{"formula": "Ca2FePbO6", "sg": "P21/c", "case": "Li on the Ca site (Li_Ca), 1 in 8", "xc": "HSE06", "remark": "not the ground state", "theoretical widest DOS gap near the Fermi level EF [eV]": 1.078, "theoretical highest occupied to lowest unoccupied eigenvalue gap [eV]": 1.078, "total magnetic moment per cell [μ_B]": 15, "maximum local spin moment [μ_B]": 4.088}
{"formula": "Ba2Pd3AgIn4", "sg": "C222", "case": "neutral Pd vacancy (4-fold site), 30-atom cell, from the pure elements", "xc": "PBEsol", "formation enthalpy [eV]": 1.13}
{"formula": "CrIr4", "sg": "I4/m", "case": "(001) surface, 9.4 Å film", "xc": "LDA", "density of electronic states g(E) within roughly 0.2 eV on either side of the Fermi level [states/eV per atom]": 1.169, "spin polarisation near the Fermi level [%]": 8.33, "maximum local spin moment [μ_B]": 3.031}
{"formula": "WRh3", "sg": "P63/mmc", "case": "Sn on the W site (Sn_W), 25% Sn", "xc": "HSE06", "density of electronic states g(E) within roughly 0.4 eV on either side of the Fermi level [states/eV per atom]": 0.545}
{"formula": "LaCu4Al8", "sg": "Immm", "case": "neutral missing Cu atom (V_Cu), 26-atom cell", "xc": "LDA", "density of electronic states g(E) within roughly 0.4 eV on either side of the Fermi level [states/eV per atom]": 0.287}
{"formula": "ZrPd14Au", "sg": "P4/mmm", "case": "neutral C interstitial defect (C_i), 32-atom cell, from the pure elements", "xc": "r2SCAN", "formation enthalpy [eV]": 0.66}
{"formula": "InVO4", "sg": "Cmcm", "case": "Al substituting for V, 1 in 6", "xc": "r2SCAN", "total magnetic moment per cell [μ_B]": 2, "maximum local spin moment [μ_B]": 0.746}
{"formula": "Te", "sg": "Pm-3m", "case": "(001) surface, 16.2 Å film", "xc": "HSE06", "theoretical E_gap [eV]": 0.00, "measured": "bulk Te (trigonal): band gap = 0.32 eV (low (cryogenic) temperature)"}